* GeSiN2O (Cc): PBEsol (remark: without LO-TO splitting) top zone-centre optical mode 982 cm^-1
* CuSiN2 (P-6m2): PBE+D3(BJ) ρ 4.613 g/cm³, nearest-neighbor distance averaged over all atoms 1.787 Å, unit-cell edge length a 3.095 Å, lattice constant c 5.192 Å, mean Cu-site bond distance (CN = 3) 1.787 Å
* FePdNi6 intermetallic (P4/mmm): EAM (force field) (remark: without LO-TO splitting) top zone-centre optical mode 300 cm^-1
* hafnium tantalum silicide (HfTa3Si4) (Pm): r2SCAN density of states within about 0.4 eV of the Fermi energy 0.434 states/eV per atom
* WMo intermetallic (Cmmm), (100) plane strained biaxially by -1%: vdW-DF-cx calculated band gap 0.00 eV
* Sn3SSe5 (P3m1), cell parameters taken from Pt3SSe5: r²SCAN+rVV10 density of states within about 0.2 eV of the Fermi energy 0.197 states/eV per atom
* Ca3LaVO6 (C2/c): PBE+U volume per atom 13.7 A^3/atom
* HfGeO4 (P-4m2), cell parameters taken from HfZrO4: PBEsol calculated lowest direct band-gap energy E_dir 0.262 eV
* Ta3VS10 (P4mm): PET-OMat-S (machine-learned potential) volume per atom 33.4 A^3/atom
* Ta2SiGe (Pmmm): vdW-DF-cx density of states within about 0.2 eV of the Fermi energy 0.432 states/eV per atom
* HfGeSi4O12 (C2): MACE-MPA-0+D3(BJ) (machine-learned potential) lowest optical-branch frequency at the BZ center (negative for an imaginary mode) 46.95 cm^-1
* lithium niobium bismuth oxide (Li2NbBiO6) (R-3), (0001) plane strained biaxially by +1.5%: HSE06@PBE calculated band gap 2.62 eV
* RuNi3Ge3Si (Pm): SevenNet-0 (machine-learned potential) (remark: doubtful: it relaxed to a cell whose proportions differ from the given one's by over 8%) Voigt–Reuss–Hill shear modulus 29.55 GPa, VRH-averaged elastic modulus E 83.07 GPa, Poisson's ratio from the Hill-averaged bulk and shear moduli 0.406, longitudinal wave velocity of the polycrystalline aggregate 4.838 km/s, polycrystalline shear wave velocity 1.927 km/s, θD^el 272.0 K
* cubic BaTiO3 (Pm-3m), ε = +1.5% along [110], all other strain components zero: PBEsol total energy per atom referenced to zero strain 2.631 meV atom⁻¹, uniaxial stress σ (positive in tension) 4.869 GPa
* Zr3Nb3CN5 (Cm): PET-OMAD-S (machine-learned potential) Voigt–Reuss–Hill shear modulus 141.4 GPa, VRH-averaged elastic modulus E 358.1 GPa, Poisson's ratio from the Hill-averaged bulk and shear moduli 0.266, longitudinal wave velocity of the polycrystalline aggregate 7.513 km/s, polycrystalline shear wave velocity 4.244 km/s, θD^el 628.5 K
* HfTi8 intermetallic (Amm2), ε_biax = +2% in the (001) plane, all other strains zero: PBEsol nearest-neighbor distance averaged over all atoms 2.705 Å, shortest Hf–neighbor distance in the first coordination shell 2.700 Å, largest Hf–ligand distance in the first coordination shell 3.068 Å
* WMoS2Se2 (P-3m1): PBE+D3(BJ) E_f -0.79 eV/atom
* gallium aluminum antimonide (GaAlSb2) (C2/m), (001) plane strained biaxially by -1%: r2SCAN (remark: doubtful: the k-mesh, or the interpolation on it, may be too coarse) density of states within about 0.2 eV of the Fermi energy 0.318 states/eV per atom, avg. Fermi velocity vF 10.48 10⁵ m/s
* FeVS2Se2 (P-6m2), cell parameters taken from FeTaS2Se2: rVV10 magnetic moment per atom 0.36 μ_B/atom
* CrW3CN3 (P3m1): PBE density of states within about 0.2 eV of the Fermi energy 0.484 states/eV per atom
* Sb2Se2Te (R3m), ε_biax = +2% in the (0001) plane, all other strains zero: PET-OMat-S+D3(BJ) (machine-learned potential) lowest optical-branch frequency at the BZ center (negative for an imaginary mode) 47.05 cm^-1
* ZrVSiN (R3m): PBEsol calculated band gap 0.00 eV
* Ti3TaAl8 (Imm2): vdW-DF-C09 (remark: doubtful: it includes the strain energy of another functional's geometry) E_f -0.37 eV/atom
* In2B2SbP3 (Fmm2): PET-OMat-S (machine-learned potential) (remark: without LO-TO splitting) top zone-centre optical mode 692 cm^-1